{"formula": "(110)-oriented silicon in which every top surface atom carries one F atom", "case": "etch step (*Si)(*SiF)SiF2 + HCl(g) → (*Si)SiClF2 + *SiHF (HCl breaking the Si-Si chain bond; once the site has reacted with 1 F2), simulation cell of 1.25 nm²", "xc": "HSE06-D3(BJ)//r2SCAN+rVV10", "remark": "its k-points omit Γ, so the gap may be too wide", "calculated electronic gap of the starting thin slab model, counting surface states [eV]": 2.45, "pre-reaction highest occupied energy level of the slab with respect to vacuum [eV]": -7.45, "LUMO level of the slab before the etch step (E_vac = 0) [eV]": -4.99, "calculated band gap of the thin slab at the transition state, including surface states [eV]": 2.43, "calculated HOMO–LUMO gap of the thin slab with the reaction products adsorbed, including surface states [eV]": 2.44}
{"formula": "(101) surface of α-cristobalite SiO2 with 4.9 Q³ silanols per nm²", "case": "reaction O-Zr(NEtMe)3* → O-Zr(NEtMe)(NMeCHMe)* + HNEtMe (hydrogen transfer between ligands; following O-H* + Zr(NEtMe)4 → O-Zr(NEtMe)3* + HNEtMe; the grafted Zr is bonded to one O and one OH of the surface), in-plane supercell area of 1.63 nm²", "xc": "HSE06-D3(BJ)//r2SCAN+rVV10", "calculated E_gap (thin slab, incl. surface states, before reaction) [eV]": 4.35, "vacuum-aligned highest occupied eigenvalue of the initial slab [eV]": -5.37, "vacuum-aligned lowest empty level of the slab before the surface reaction [eV]": -1.02, "calculated thin-slab band gap including surface states at the transition state [eV]": 3.89}
{"formula": "β-Si3N4(0001) slab with 6.0 NH2 and 6.0 NH surface sites per nm²", "case": "reaction N-W(NtBu)2(NMe2)* + NH3 + NH3 → N-W(NtBu)2(NH2)* + HNMe2 + NH3 (co-reactant's ligand exchange; following N-H* + W(NtBu)2(NMe2)2 → N-W(NtBu)2(NMe2)* + HNMe2; the grafted W is bonded to one NH of the surface), in-plane supercell area of 1.50 nm²", "xc": "HSE06-D3(BJ)//r2SCAN+rVV10", "calculated E_gap (thin slab, incl. surface states, before reaction) [eV]": 4.07, "vacuum-aligned highest occupied eigenvalue of the initial slab [eV]": -4.93, "vacuum-aligned lowest empty level of the slab before the surface reaction [eV]": -0.86, "calculated thin-slab band gap including surface states at the transition state [eV]": 3.83, "calculated HOMO–LUMO gap of the thin slab after reaction (including surface states, any gaseous by-product removed) [eV]": 4.01, "highest occupied level of the slab relative to the vacuum level after the reaction and removal of any gaseous product [eV]": -4.90}
{"formula": "(111)-oriented germanium in which every top surface atom carries one H atom", "case": "etch step (*Ge)GeF3 + HCl(g) → *GeH + GeClF3(g) (HCl breaking the last Ge-Ge back bond; once the site has reacted with 2 HF), simulation cell of 1.25 nm²", "xc": "HSE06-D3(BJ)//r2SCAN+rVV10", "remark": "its k-points omit Γ, so the gap may be too wide; may include the relief of strain in an etched pit", "calculated HOMO–LUMO gap of the thin slab after the step (including surface states, any gaseous product removed) [eV]": 1.90, "highest occupied energy level of the slab relative to vacuum after the reaction step and removal of any gaseous product [eV]": -4.89, "lowest unoccupied energy level of the slab relative to vacuum after the reaction step and removal of any gaseous product [eV]": -3.00}